Calculated properties

Formula & Symmetry & System & Method & Remark & Result \\
\hline
aqueous oxidation of the Si-H bond of Si(NH2)3-H (a cluster model of hydrogen-rich nitride or polysilazane) by peracetic acid & - & 3 further explicit waters, etchant at 1 mol/L, multistep oxidation & ωB97M-V/C-PCM//B3LYP-D4 & this method missed its lab check; the change with temperature is unreliable; probably overstates the barrier, as another protonated group would leave first & log10 of the Eyring rate per bond in s⁻¹ (80 °C, 1 mol/L of etchant) 4.0 \\
amorphous oxide of In and Ga in the atomic ratio 3:1 & - & O atom (of those within 4 Å) whose 1s level changes most at an O vacancy (charge 0) & r²SCAN with a full core hole & such values missed their lab check; a learned potential made the glass; some sites may ionize in a larger cell; some sites aren't minima in HSE06; some sites include a lasting rearrangement of the glass & shift of the onset of the O K-edge absorption (relative to the same atom without the defect, mean over 14 sites) -0.32 eV; shift of the onset of the O K-edge absorption (relative to the same atom without the defect, lowest of 14 sites) -0.88 eV; shift of the onset of the O K-edge absorption (relative to the same atom without the defect, highest of 14 sites) 0.40 eV; scatter (1σ) of the shift of the onset of the O K-edge absorption (over 14 sites) 0.36 eV; shift of the onset of the O K-edge absorption (relative to the same atom without the defect, mean over the 5 sites where it's bonded to 2 In and 1 Ga) -0.32 eV; shift of the onset of the O K-edge absorption (relative to the same atom without the defect, mean over the 4 sites where it's bonded to 3 In) -0.38 eV \\
H-covered AlN(0001)-2×2 with N adatoms & - & neutral P atom on N's site, 1.00 nm² cell & r²SCAN+rVV10 & its k-points omit Γ, so the gap may be too wide & highest occupied level of the slab (with P in an adatom's place, relative to vacuum) -5.93 eV; lowest unoccupied level of the slab (with P in an adatom's place, relative to vacuum) -2.22 eV; highest occupied level of the slab (with P in the second atomic layer, relative to vacuum) -6.05 eV; lowest unoccupied level of the slab (with P in the second atomic layer, relative to vacuum) -1.82 eV \\
BH2I⁻(g) → BH2(g) + I⁻(g) & - & - & ωB97M-V//ωB97X-D3(BJ) & not checked against measurements & dissociation energy at 0 K 1.25 eV \\
amorphous oxide of Ga and Zn in the atomic ratio 1:2 & - & Ga atom (bonded to 4 O; 3.11 Å from the defect) at an O vacancy (charge +2; the missing O was bonded to 4 Zn; nearest metals Zn at 2.2 Å, Zn at 2.6 Å, Zn at 3.0 Å, Ga at 3.1 Å and Zn at 3.2 Å) & LAK on r²SCAN geometries & such values missed their lab check; a learned potential made the glass & quadrupole coupling C_Q of ⁷¹Ga 18.4 MHz \\
gas-phase dissociative ionization e⁻ + Si(OMe)3(OEt) → Si(OMe)2(OEt)⁺ + OCH3 + 2 e⁻ & - & - & B2GP-PLYP-D3(BJ)//ωB97X-D3(BJ) & not checked against measurements & thermochemical threshold energy at 0 K 11.20 eV \\
stack of two antiparallel HfSe2 monolayers slipping from the AbC AcB to the AbC BaC stacking sequence & - & at +4% biaxial strain, sites lettered from the bottom, anions in capitals & DFT (LDA) & not checked against measurements; the LDA lacks long-range dispersion & interlayer binding energy 10.46 meV/Å² \\
tetragonal rutile tin dioxide & - & N atom occupying an O lattice site, charge -1, no free-carrier scattering, 1e20 defects/cm³, averaged over directions & r²SCAN + T-matrix and Boltzmann transport & this method missed its lab check on dopants that give free carriers; the defect's scattering is probably a little low & lattice thermal conductivity at 200 K 73.2 W/(m K); lattice thermal conductivity at 400 K 31.8 W/(m K); lattice thermal conductivity at 600 K 20.2 W/(m K) \\
alpha-quartz silica & P3_221, trigonal & complex formed by a B atom occupying a Si lattice site and an O vacancy, charge +1, atom: O with 1 B at 1.35 Å and 1 Si at 1.60 Å, 1.4 Å from the defect & HSE06 ΔSCF on r²SCAN geometries & such values missed their lab check; an unsure alignment & core-level O 1s binding-energy shift (relative to the perfect crystal) 0.69 eV \\
loss of one Cl atom from adsorbed SiCl2CH3 to the Ni(111) surface, leaving SiClCH3* and Cl* & - & - & harmonic transition-state theory on optB88-vdW//rev-vdW-DF2 & the same calculation in rev-vdW-DF2 missed its lab check on barriers & log10 of the forward rate constant in s⁻¹ (200 °C) 12.5; log10 of the forward rate constant in s⁻¹ (300 °C) 12.5; log10 of the forward rate constant in s⁻¹ (400 °C) 12.6; log10 of the backward rate constant in s⁻¹ (300 °C, per site at unit coverages) 8.0 \\
gas-phase dissociation SiBr(NMe2)2⁺ → Si(NMe2)2 + Br⁺ & - & - & ωB97M-V//ωB97X-D3(BJ) & not checked against measurements & dissociation energy at 0 K 8.08 eV \\
O interstitial in 2:1:2 (In:Ga:Zn) amorphous In-Ga-Zn oxide & - & at a site where it rests at charge 0 as a peroxide ion, with O bonded to Ga at 1.98 Å, In at 2.24 Å, and O bonded to Zn at 1.95 Å, Zn at 1.99 Å & HISS & a learned potential made the glass; not checked against measurements, and a related check on crystals missed; a single hole may be bound too weakly; one site in one model; a lower form of another sort isn't counted & effective correlation energy U -1.37 eV \\